crystal, symmetry, case, method, remark, result
α-cristobalite SiO₂(101) with 4.9 Si-CH₃ per nm², -, "etch step (*O)3Si(CH3) + HF(g) + HF(g) → (*O)3SiF + CH4(g) + HF(g) (HF replacing CH3, with a second HF as the proton's relay), 1.63 nm² cell", r2SCAN+rVV10, -, "Si-F distance at the transition state (a bond that the reaction forms) 2.08 Å; F-H distance at the transition state (a bond that the reaction forms) 1.17 Å; C-H distance at the transition state (a bond that the reaction forms) 1.28 Å; F···H distance in the TS, shorter of the two bonds that break 1.12 angstrom; F-H distance at the TS (longer of the two bonds cleaved) 1.31 angstrom; scissile Si–C bond length in the transition structure 2.06 angstrom"
a bilayer of GaSe-type GaInSe2 (Se-Ga-In-Se from the bottom) in AbbA BccB stacking, -, "sites lettered from the bottom, anions in capitals", optB86b-vdW, not checked against measurements, vacuum-aligned VBM (upper-side vacuum) -5.938 eV; E_CBM − E_vac (top side) -4.943 eV
amorphous phase of In-Ga-Zn-O with 1:3:6 cation stoichiometry, -, "O atom (bonded to 1 Ga and 2 Zn; 3.55 Å from the defect) at an O vacancy (charge +2; the missing O was bonded to 1 Ga and 3 Zn; nearest metals Ga at 2.0 Å, Zn at 2.1 Å, Zn at 2.7 Å, Zn at 2.8 Å and Ga at 3.4 Å)", LAK on r2SCAN geometries, such values missed their lab check; a learned potential made the glass, ¹⁷O quadrupolar coupling constant C_Q 4.21 MHz
cubic NiAl, Pm3̄m, "in tension along [221], other stresses relaxed", RPBE, the same calculation in r2SCAN missed its lab check; in r2SCAN an instability sets in before the peak, "ideal tensile strength (ITS, first local maximum in true stress) 19.6 GPa"
m-HfO₂, -, "complex of a substitutional barium impurity at the hafnium site and a substitutional fluorine impurity at the oxygen site, charge 0, spin 1/2, on the O site with 3 Hf at a mean 2.08 Å, about C1 symmetry, nucleus: O with 3 Hf at 2.05 to 2.11 Å, 2.66 Å from the atom with the most spin", PBEsol on HSE06 geometries, this charge is never the stable one, "a_iso(¹⁷O) -4.84 MHz; axial component of the ¹⁷O hyperfine tensor, (A∥ − A_iso)/2 -5.59 MHz; ¹⁷O CQ -0.47 MHz; Voronoi atomic spin population ρ 0.035 electrons"
amorphous phase of In-Ga-Zn-O with 1:4:1 cation stoichiometry, -, "O atom (neighbours Ga at 1.82 Å (which has 4 O), In at 2.17 Å (6 O), Ga at 2.24 Å (5 O); 3.92 Å from the defect) at an O vacancy (charge +2; the missing O was bonded to 2 Ga and 1 Zn; nearest metals Ga at 2.2 Å, Zn at 2.5 Å, Ga at 2.9 Å, Ga at 3.0 Å and Ga at 3.2 Å)", HSE06 on r2SCAN geometries, such values missed their lab check; a learned potential made the glass; includes a lasting rearrangement of the glass, ¹⁷O quadrupolar coupling constant C_Q 4.72 MHz; electric-field-gradient (EFG) asymmetry η 0.29
antipolar o-ZrO₂ (Pbca) with uncompensated V_O on 3.12% of O sites, -, "clamped to the polar phase's (001) plane at -2% biaxial strain, in its own lowest orientation, Zr32O62 cell", DFT-LDA, not checked against measurements, pseudocubic short-axis length 4.917 angstrom; intermediate pseudocubic lattice parameter 5.108 angstrom; longest cell edge in the pseudocubic setting 5.209 angstrom
a free-standing (010) film of 6 cation layers cut from polar orthorhombic (Pca21) Hf0.5Zr0.5O2, -, "polar axis c, Hf and Zr in alternate planes, 2×1 cell, bare, doped with 1 Ti for Hf per 53 Å² cell, dopants in the outermost cation layer", r2SCAN+rVV10, this method missed its lab check, dopant segregation energy from the center of the film (negative when segregation is favored) -0.657 eV per Ti
"Si(100)-(2×1), with one OH and one H on each dimer, and every OH on the same side of the row", -, "Cl atom (in a molecule with no bond to the surface; bonded to 3 F) of intact adsorbed ClF3, coverage 0.85 per nm²", r2SCAN on r2SCAN+rVV10 geometries, "the surface is metastable, as it has a lower form; at best metastable, as a reacted form is lower", ground-state QTAIM charge of Cl 1.23 e
clean AlN(101̄0) slab, -, "band of the antisymmetric N-C stretch of CH3 bonded to N (the highest in wavenumber of 3 such; one mode per cell) at the reacting site after the step Hf(NMe2)4 → Hf(NMe2)3* + NMe2*, 0.9 nm² cell", DFT (PBEsol), the product may have lower forms, band position (harmonic approximation) 1179 cm⁻¹
HfAl₂O₅ (amorphous), -, "one Ar atom, at one cell's bottleneck, in a ring of 4 Al, 2 Hf and 6 O atoms, centred 1.37 Å from the nearest atom of the undisturbed glass, closest contact Ar to Al 2.30 Å, at the transition state", r2SCAN+rVV10, "a learned potential made the glass; bonds of the glass change; the top is approximate, as no saddle converged", QTAIM charge of Ar -0.06 e; maximum displacement d_max of any glass atom 1.17 angstrom; host strain energy 3.31 eV
SnO2 (P42/mnm) with I on 2.08% of the O sites (1.1×10²¹ cm⁻³), -, "periodic array of neutral dopants, at the undoped r2SCAN lattice, a competing form, site symmetry mm2", r2SCAN meta-GGA, not checked against measurements, energy relative to the preferred form with site symmetry m 0.24 eV; mean NN distance dNN of I 2.526 angstrom; minimum nearest-neighbour distance of I 2.472 angstrom; max. I NN distance 2.553 angstrom; I offset from the regular lattice position 0.11 angstrom